Computed values

Crystal & Space group & Case & Method & Remark & ¹³⁹La Fermi contact hyperfine coupling [MHz] & Anisotropic HF constant b of ¹³⁹La (defined by A∥ = a + 2b) [MHz] \\
\hline
hexagonal La2O3 & P-3m1 & Sn on La's site, charge -2, spin 1/2, about C1 symmetry, nucleus: La with 7 O at 2.34 to 3.05 Å, 3.67 Å from the atom with the most spin & r2SCAN on HSE06 geometries & this charge is never the stable one; the isotropic part lacks core polarization & 25.8 & 5.15 \\
HfSiO4 & I4_1/amd & La substituting for Hf, charge 0, spin 1/2, about C1 symmetry, nucleus: La with 8 O at 2.30 to 2.48 Å, part of the defect, 4.85 Å from the atom with the most spin & r2SCAN on HSE06 geometries & the defect's images may have set the spin's place; the isotropic part lacks core polarization & 17.5 & 12.6 \\
corundum (Al2O3) & - & La substituting for Al adjacent to C substituting for O, charge +1, spin 1/2, about C1 symmetry, nucleus: La with 9 O at 2.16 to 2.99 Å and 1 C at 2.38 Å, part of the defect, 2.38 Å from the atom with the most spin & PBEsol on HSE06 geometries & this charge is never the stable one; the isotropic part lacks core polarization & -19.1 & 16.8 \\
monoclinic ZrO2 & P2_1/c & Ta substituting for Zr adjacent to La substituting for Zr, charge +1, spin 1/2, about C1 symmetry, nucleus: La with 7 O at 2.24 to 2.46 Å, part of the defect, 4.42 Å from the atom with the most spin & r2SCAN on HSE06 geometries & hardly checked against measurements for such a metal; a lower, rearranged state exists; the isotropic part lacks core polarization & 95.1 & 31.8 \\
ordered Hf0.5Zr0.5O2 & Pc & La substituting for Zr adjacent to La substituting for Zr, polar orthorhombic phase, Hf and Zr in alternate (001) planes, charge -1, spin 1/2, about C1 symmetry, nucleus: La with 8 O at 2.23 to 2.97 Å, part of the defect, 5.79 Å from the atom with the most spin & r2SCAN on HSE06 geometries & this charge is never the stable one; the isotropic part lacks core polarization & -0.65 & 0.25 \\